Computed values

Sr2CuAu3Sb4 (P-4m2) by r²SCAN+rVV10 → Sb 5p orbital occupancy per atom 3.9, E_F-referenced center of mass of the occupied Sb 5p partial DOS -3.54 eV
Sn₄Zn₃AgSr₂ (P-4m2, no. 115) by DFT (r2SCAN) → Sn 5p orbital occupancy per atom 3.6, E_F-referenced center of mass of the occupied Sn 5p partial DOS -2.60 eV
CdCu₂GeTe₂Se₂ (Fmm2, no. 42) by r²SCAN+rVV10 → Cu 3d orbital occupancy per atom 9.8, E_F-referenced center of mass of the occupied Cu 3d partial DOS -2.33 eV, Cd 4d orbital occupancy per atom 10, E_F-referenced center of mass of the occupied Cd 4d partial DOS -9.19 eV, Ge 4s orbital occupancy per atom 1.4, E_F-referenced center of mass of the occupied Ge 4s partial DOS -9.96 eV
In₈PtCe₂ (P4/mmm, no. 123) by DFT (r2SCAN) → Ce 5d orbital occupancy per atom 2.5, E_F-referenced center of mass of the occupied Ce 5d partial DOS -2.37 eV, Ce 4f orbital occupancy per atom 1.1, E_F-referenced center of mass of the occupied Ce 4f partial DOS -0.45 eV, Pt 5d orbital occupancy per atom 9.0, E_F-referenced center of mass of the occupied Pt 5d partial DOS -3.80 eV